a-Ga<sub>2</sub>O<sub>3</sub>, Ga atom (bonded to 5 O; 3.39 Å from the defect) at interstitial H (charge -1; as a hydroxyl; nearest metals Ga at 2.3 Å, Ga at 2.5 Å, Ga at 2.7 Å, Ga at 2.8 Å and Ga at 3.0 Å) / DFT (r2SCAN) (remark: not checked against measurements; a learned potential made the glass; metals trap two of the electrons; includes a lasting rearrangement of the glass; without the cell's charged background, about 0.2 eV higher per unit of positive charge; with the core hole its sign may differ) / initial-state Ga 1s core-level binding energy shift relative to the Ga average in the defect-free film: -0.06 eV / Ga 1s BE shift (initial state only, same atom, defective minus pristine): 0.22 eV